InGaP$_{2}$ (Cm), +1.5% [100] uniaxial strain, lateral dimensions fixed by GFN1-xTB (tight binding) → total energy per atom referenced to zero strain 2.020 meV atom⁻¹, uniaxial stress σ (positive in tension) 1.785 GPa